* gaseous AsF2Br, name: bromodifluoroarsine: ωB97M-V//ωB97X-D3(BJ) weight of As-centered 4p orbitals in the relaxed anion's excess-electron orbital 75 %, weight of F-centered 2p orbitals in the relaxed anion's excess-electron orbital 12 %, weight of Br-centered 4p orbitals in the relaxed anion's excess-electron orbital 11 %, √⟨r²⟩ of the excess-electron orbital at the anion's equilibrium structure 1.8 Å
* gaseous As4, name: tetraarsenic: ωB97M-V//ωB97X-D3(BJ) weight of As-centered 4p orbitals in the relaxed anion's excess-electron orbital 96 %, √⟨r²⟩ of the excess-electron orbital at the anion's equilibrium structure 2.5 Å
* gaseous As(OMe)3, name: trimethoxyarsine: ωB97M-V//ωB97X-D3(BJ) (remark: the ion is at best metastable) weight of As-centered 4p orbitals in the relaxed anion's excess-electron orbital 71 %, weight of O-centered 2p orbitals in the relaxed anion's excess-electron orbital 24 %, √⟨r²⟩ of the excess-electron orbital at the anion's equilibrium structure 1.8 Å